Computed values

CH3N(CH3)CH2CH2NCH3 adsorbed on Al-terminated Ni2Al3(10-11) by rev-vdW-DF2 -> shortest bond from adsorbate N to surface Al 2.06 Å, longest C-N bond length within the adsorbate 1.49 Å, C-C bond length within the adsorbate 1.53 Å
NH on the (101) face of Al/Cu-terminated θ-CuAl2 by rev-vdW-DF2 -> shortest bond from adsorbate N to surface Al 1.86 Å, shortest bond from adsorbate N to surface Cu 2.06 Å, N-H bond length within the adsorbate 1.02 Å
CH3CH(CH3)NH2/NiAl(100) (Al-terminated) by rev-vdW-DF2 -> shortest bond from adsorbate N to surface Al 2.04 Å, C-C bond length within the adsorbate 1.52 Å, C-N bond length within the adsorbate 1.51 Å